Simulation summary

1. melt-quenched amorphous B0.63Si0.2Mg0.17O1.515: r2SCAN+rVV10 (remark: a learned potential made the glass) P-wave velocity V_P 5.00 km/s, shear wave speed 2.93 km/s
2. melt-quenched amorphous B0.58Si0.27Al0.15O1.635: r2SCAN+rVV10 (remark: a learned potential made the glass) P-wave velocity V_P 4.67 km/s, shear wave speed 2.77 km/s
3. melt-quenched amorphous SiCaBOxNy (Si:Ca:B = 72:17:11, O:N = 41:59): r2SCAN+rVV10 (remark: a learned potential made the glass) P-wave velocity V_P 7.60 km/s, shear wave speed 4.38 km/s
4. amorphous B64Si19Al17 oxynitride with 5% N: r2SCAN+rVV10 (remark: a learned potential made the glass) P-wave velocity V_P 4.92 km/s, shear wave speed 2.78 km/s
5. melt-quenched amorphous SiYBOxNy (Si:Y:B = 54:40:6, O:N = 65:35): r2SCAN+rVV10 (remark: a learned potential made the glass) P-wave velocity V_P 6.42 km/s, shear wave speed 3.47 km/s
6. melt-quenched amorphous SiYBOxNy (Si:Y:B = 52:28:20, O:N = 52:48): r2SCAN+rVV10 (remark: a learned potential made the glass) P-wave velocity V_P 6.66 km/s, shear wave speed 3.60 km/s
7. melt-quenched amorphous Si0.38B0.34Al0.28O1.69: r2SCAN+rVV10 (remark: a learned potential made the glass; the cells have voids) P-wave velocity V_P 5.44 km/s, shear wave speed 3.16 km/s
8. amorphous SiO₂–B₂O₃–TiO₂ (69.5 mol% SiO₂, 19.8 mol% B₂O₃, 10.8 mol% TiO₂): r2SCAN+rVV10 (remark: a learned potential made the glass) P-wave velocity V_P 4.96 km/s, shear wave speed 2.87 km/s
9. amorphous Si52B30Ca10La8 oxide: r2SCAN+rVV10 (remark: a learned potential made the glass) P-wave velocity V_P 4.83 km/s, shear wave speed 2.83 km/s
10. melt-quenched amorphous Si0.65B0.26Al0.09O1.825: r2SCAN+rVV10 (remark: a learned potential made the glass) P-wave velocity V_P 5.54 km/s, shear wave speed 3.28 km/s
11. melt-quenched amorphous Si0.57K0.3B0.13O1.485: r2SCAN+rVV10 (remark: a learned potential made the glass) P-wave velocity V_P 4.38 km/s, shear wave speed 2.54 km/s
12. melt-quenched amorphous SiBOxNy (Si:B = 80:20, O:N = 60:40): r2SCAN+rVV10 (remark: a learned potential made the glass) P-wave velocity V_P 7.82 km/s, shear wave speed 4.51 km/s
13. amorphous Si74Mg18B8 oxynitride with 15% N: r2SCAN+rVV10 (remark: a learned potential made the glass; the cells have voids) P-wave velocity V_P 6.79 km/s, shear wave speed 3.91 km/s
14. melt-quenched amorphous B0.52P0.22Al0.18Li0.08O1.64: r2SCAN+rVV10 (remark: a learned potential made the glass) P-wave velocity V_P 4.77 km/s, shear wave speed 2.79 km/s
15. melt-quenched amorphous AlCaBOxNy (Al:Ca:B = 65:19:16, O:N = 62:38): r2SCAN+rVV10 (remark: a learned potential made the glass) P-wave velocity V_P 7.61 km/s, shear wave speed 4.20 km/s
16. melt-quenched amorphous Si0.71B0.21Ca0.08O1.815: r2SCAN+rVV10 (remark: a learned potential made the glass; the cells have voids) P-wave velocity V_P 5.16 km/s, shear wave speed 3.10 km/s
17. melt-quenched amorphous B0.49Si0.4P0.11O1.81: r2SCAN+rVV10 (remark: a learned potential made the glass) P-wave velocity V_P 4.95 km/s, shear wave speed 3.02 km/s
18. melt-quenched amorphous SiAlLaBOxNy (Si:Al:La:B = 54:26:14:6, O:N = 55:45): r2SCAN+rVV10 (remark: a learned potential made the glass) P-wave velocity V_P 7.01 km/s, shear wave speed 3.85 km/s
19. melt-quenched amorphous Nb0.93La0.07O2.43: r2SCAN+rVV10 (remark: a learned potential made the glass) P-wave velocity V_P 4.58 km/s, shear wave speed 2.52 km/s
20. melt-quenched amorphous SiAlBOxNy (Si:Al:B = 66:17:17, O:N = 46:54): r2SCAN+rVV10 (remark: a learned potential made the glass) P-wave velocity V_P 8.25 km/s, shear wave speed 4.74 km/s
21. melt-quenched amorphous SiBOxNy (Si:B = 67:33, O:N = 86:14): r2SCAN+rVV10 (remark: a learned potential made the glass) P-wave velocity V_P 5.98 km/s, shear wave speed 3.52 km/s
22. amorphous B₂O₃–CaO (46 mol% B₂O₃, 54 mol% CaO): r2SCAN+rVV10 (remark: a learned potential made the glass) P-wave velocity V_P 5.69 km/s, shear wave speed 2.90 km/s
23. melt-quenched amorphous Nb0.62Ti0.2W0.11Si0.07O2.42: r2SCAN+rVV10 (remark: a learned potential made the glass; the cells have voids) P-wave velocity V_P 4.43 km/s, shear wave speed 2.46 km/s
24. melt-quenched amorphous Si0.74Zr0.16B0.1O1.95: r2SCAN+rVV10 (remark: a learned potential made the glass) P-wave velocity V_P 4.98 km/s, shear wave speed 2.96 km/s
25. melt-quenched amorphous SiBOxNy (Si:B = 76:24, O:N = 24:76): r2SCAN+rVV10 (remark: a learned potential made the glass) P-wave velocity V_P 9.28 km/s, shear wave speed 5.34 km/s
26. melt-quenched amorphous AlBOxNy (Al:B = 52:48, O:N = 76:24): r2SCAN+rVV10 (remark: a learned potential made the glass) P-wave velocity V_P 7.64 km/s, shear wave speed 4.25 km/s
27. melt-quenched amorphous Si0.51B0.34Ge0.15O1.83: r2SCAN+rVV10 (remark: a learned potential made the glass; the cells have voids) P-wave velocity V_P 4.60 km/s, shear wave speed 2.74 km/s
28. melt-quenched amorphous AlYBOxNy (Al:Y:B = 74:16:10, O:N = 51:49): r2SCAN+rVV10 (remark: a learned potential made the glass) P-wave velocity V_P 7.68 km/s, shear wave speed 4.19 km/s
29. amorphous Si62Ca23B15 oxide: r2SCAN+rVV10 (remark: a learned potential made the glass) P-wave velocity V_P 5.52 km/s, shear wave speed 3.16 km/s
30. melt-quenched amorphous Si0.4Al0.25Ge0.22B0.13O1.81: r2SCAN+rVV10 (remark: a learned potential made the glass; the cells have voids) P-wave velocity V_P 5.20 km/s, shear wave speed 3.01 km/s
31. amorphous Si56B44 oxynitride with 22% N: r2SCAN+rVV10 (remark: a learned potential made the glass) P-wave velocity V_P 6.12 km/s, shear wave speed 3.46 km/s
32. melt-quenched amorphous Si0.63Ti0.25B0.12O1.94: r2SCAN+rVV10 (remark: a learned potential made the glass) P-wave velocity V_P 4.90 km/s, shear wave speed 2.99 km/s